Relaxed structures from a DFT study of a free-standing 1.11 nm thick (001) film of NiSi (Pnma); 16 atomic layers, both faces Si-terminated and cut 0.59 Å above the next Ni layer, with 5.9 Cl atoms/nm² adsorbed in an ordered layer on the top face

They can include metastable forms, forms that only their symmetry keeps from distorting, and reference structures, such as a clean host or a free molecule. Many lattices were held, and may come from another functional.

A film (1 Cl, 8 Ni and 8 Si atoms), relaxed in PBEsol:
17
Lattice="3.3378 0 0 0 5.1166 0 0 0 25.2" pbc="T T F"
Si 0.73 4.31 7.757
Ni 2.399 2.817 8.164
Ni 2.399 0.213 8.806
Si 0.73 1.776 9.284
Si 2.399 3.636 10.315
Ni 0.73 0.096 10.836
Ni 0.73 2.642 11.533
Si 2.399 1.052 12.097
Si 0.73 4.333 13.035
Ni 2.399 2.738 13.619
Ni 2.399 0.164 14.274
Si 0.73 1.739 14.802
Si 2.399 3.633 15.88
Ni 0.73 0.064 16.322
Ni 0.73 2.523 16.933
Si 2.399 0.965 17.55
Cl 2.399 0.675 19.593

A film (1 Cl, 8 Ni and 8 Si atoms), relaxed in r2SCAN:
17
Lattice="3.3378 0 0 0 5.1166 0 0 0 25.2" pbc="T T F"
Si 0.73 4.3 7.717
Ni 2.399 2.817 8.137
Ni 2.399 0.205 8.765
Si 0.73 1.773 9.252
Si 2.399 3.642 10.279
Ni 0.73 0.11 10.83
Ni 0.73 2.654 11.507
Si 2.399 1.054 12.106
Si 0.73 4.336 13.023
Ni 2.399 2.731 13.636
Ni 2.399 0.157 14.276
Si 0.73 1.739 14.831
Si 2.399 3.64 15.908
Ni 0.73 0.074 16.356
Ni 0.73 2.526 16.955
Si 2.399 0.967 17.595
Cl 2.399 0.654 19.629
